DFT results

We ran r²SCAN+rVV10 on GaTe (C2/m) and found that its centroid of the occupied Te 5p PDOS (E_VBM = 0) is -2.86 eV.
We ran r²SCAN+rVV10 on Rb3CrPu2Te6 (C2/m, no. 12) and found that its centroid of the occupied Pu 5f PDOS (E_VBM = 0) is -0.65 eV, its Te 5s orbital occupancy per atom is 1.7, its centroid of the occupied Te 5s PDOS (E_VBM = 0) is -10.34 eV, its Te 5p orbital occupancy per atom is 4.7 and its centroid of the occupied Te 5p PDOS (E_VBM = 0) is -1.96 eV.
We ran r²SCAN+rVV10 on KBiSnCl6 (P42nm, no. 102) and found that its centroid of the occupied Sn 5s PDOS (E_VBM = 0) is -4.70 eV, its Sn 5p orbital occupancy per atom is 1.3, its Cl 3p orbital occupancy per atom is 5.5 and its centroid of the occupied Cl 3p PDOS (E_VBM = 0) is -2.61 eV.
When C10H9BrRu (P21/m, no. 11) is calculated with r²SCAN+rVV10, the centroid of the occupied Br 4p PDOS (E_VBM = 0) is -3.06 eV.
When Hg2As3Br (C2/c, no. 15) is calculated with r²SCAN+rVV10, the centroid of the occupied Br 4p PDOS (E_VBM = 0) is -1.90 eV.
When Na2BaPbSb2 (Pmc21) is calculated with r²SCAN+rVV10, the centroid of the occupied Sb 5s PDOS (E_VBM = 0) is -8.63 eV, the Sb 5p orbital occupancy per atom is 4.3 and the centroid of the occupied Sb 5p PDOS (E_VBM = 0) is -1.77 eV.
We ran r²SCAN+rVV10 on KGeI2Cl (P21/m, no. 11) and found that its centroid of the occupied I 5p PDOS (E_VBM = 0) is -1.66 eV, its Cl 3p orbital occupancy per atom is 5.4 and its centroid of the occupied Cl 3p PDOS (E_VBM = 0) is -2.72 eV.
We ran r²SCAN+rVV10 on Sr3InAs3 (Pnma, no. 62) and found that its centroid of the occupied As 4p PDOS (E_VBM = 0) is -1.61 eV.
When HgSn2I4 (R-3m) is calculated with r²SCAN+rVV10, the centroid of the occupied I 5p PDOS (E_VBM = 0) is -2.52 eV.
We ran DFT-r2SCAN on LaCuMgS3 (P21/m) and found that its centroid of the occupied S 3p PDOS (E_VBM = 0) is -3.11 eV.
We ran r²SCAN+rVV10 on AgAsS3 (Pnma, no. 62) and found that its centroid of the occupied S 3p PDOS (E_VBM = 0) is -3.69 eV.
We ran r²SCAN+rVV10 on Rb2NaSbCl6 (Fm-3m, no. 225) and found that its centroid of the occupied Cl 3p PDOS (E_VBM = 0) is -2.38 eV.
When TlYSiS4 (P21/m, no. 11) is calculated with r²SCAN+rVV10, the centroid of the occupied S 3p PDOS (E_VBM = 0) is -2.08 eV.
When BaErCuS3 (Cmcm, no. 63) is calculated with DFT-r2SCAN, the centroid of the occupied S 3p PDOS (E_VBM = 0) is -2.90 eV.
We ran r²SCAN+rVV10 on CdSnGeBr6 (P-31c) and found that its centroid of the occupied Ge 4s PDOS (E_VBM = 0) is -6.69 eV, its Ge 4p orbital occupancy per atom is 1.6, its Br 4p orbital occupancy per atom is 5.4 and its centroid of the occupied Br 4p PDOS (E_VBM = 0) is -2.81 eV.
We ran r²SCAN+rVV10 on Cs3Zr7BCl20 (R-3c, no. 167) and found that its centroid of the occupied Cl 3p PDOS (E_VBM = 0) is -4.34 eV.
We ran r²SCAN+U on K2PuCl6 (C2/m) and found that its centroid of the occupied Cl 3p PDOS (E_VBM = 0) is -1.44 eV.
When PuSBr (Pmmn, no. 59) is calculated with r²SCAN+rVV10, the centroid of the occupied Br 4p PDOS (E_VBM = 0) is -3.22 eV.
We ran r²SCAN+rVV10 on Cs3Pb2I4Cl3 (Imm2, no. 44) and found that its centroid of the occupied I 5p PDOS (E_VBM = 0) is -1.56 eV, its Cl 3p orbital occupancy per atom is 5.6 and its centroid of the occupied Cl 3p PDOS (E_VBM = 0) is -2.58 eV.
When InSAt (P21/c, no. 14) is calculated with r²SCAN+rVV10, the centroid of the occupied At 6p PDOS (E_VBM = 0) is -1.26 eV.
When BaPb2MnSe4 (Cmcm, no. 63) is calculated with r²SCAN+rVV10, the centroid of the occupied Mn 3d PDOS (E_VBM = 0) is -3.30 eV, the Se 4p orbital occupancy per atom is 4.9 and the centroid of the occupied Se 4p PDOS (E_VBM = 0) is -2.54 eV.
When CuZn2AlS4 (I-42m) is calculated with DFT-r2SCAN, the centroid of the occupied S 3p PDOS (E_VBM = 0) is -3.71 eV.
We ran DFT-r2SCAN on DyAsTe (Pnma) and found that its centroid of the occupied Te 5s PDOS (E_VBM = 0) is -11.25 eV, its Te 5p orbital occupancy per atom is 4.4 and its centroid of the occupied Te 5p PDOS (E_VBM = 0) is -2.78 eV.
We ran r²SCAN+rVV10 on K2PbCu2Br6 (C2/m) and found that its centroid of the occupied Cu 3d PDOS (E_VBM = 0) is -0.95 eV, its Br 4p orbital occupancy per atom is 5.6 and its centroid of the occupied Br 4p PDOS (E_VBM = 0) is -3.03 eV.